LAK predicts that HgMg3Te4 (P-43m) (remark: doubtful: it includes the strain energy of another functional's geometry) has an energy of mixing from HgTe and MgTe in the F-43m structure of 5.983 meV/atom.